AlN, Si dopant on an Al site next to an Al vacancy, charge -1, spin 1/2, about C1 symmetry, nucleus: Al with 4 N at 1.87 to 1.90 Å, 1.87 Å from the atom with the most spin, the lower in isotropic coupling's size of 2 such | r²SCAN on HSE06 geometries (remark: the isotropic part lacks core polarization) | ²⁷Al Fermi contact coupling A_iso -28.1 MHz | axial part b of the aluminum-27 hyperfine interaction (A∥ = A_iso + 2b) 1.04 MHz
α-Al2O3 (R-3c), Mo dopant on an Al site, charge 0, spin 3/2, about C3 symmetry, nucleus: Al with 6 O at 1.84 to 1.97 Å, 2.84 Å from the atom with the most spin, mean of 3 alike | PBEsol on HSE06 geometries (remark: the isotropic part lacks core polarization) | ²⁷Al Fermi contact coupling A_iso 4.64 MHz | axial part b of the aluminum-27 hyperfine interaction (A∥ = A_iso + 2b) 0.73 MHz